First-principles data

According to r2SCAN meta-GGA, Mg2HfS4 in P4122 has an average QTAIM charge of Mg of 1.70 e, an average QTAIM charge of Hf of 2.31 e and an average QTAIM charge of S of -1.43 e. According to r2SCAN meta-GGA, the manganese nickel arsenide Mn2Ni3As in R-3m has a m(Mn) of 3.98 μ_B and a m(Ni) of 0.50 μ_B. At the r2SCAN + spin-orbit coupling level, intermetallic MnRu in Pm-3m shows a μ_orb of Mn (spins ∥ a) of 0.022 μ_B and a μ_orb of Ru (spins ∥ a) of 0.046 μ_B. According to r2SCAN meta-GGA, intermetallic ZrAg9 in C2/m has a hyperbolic window width of 0.00 eV and an average interband dielectric loss factor ε″ over the 800–2500 nm band of 41.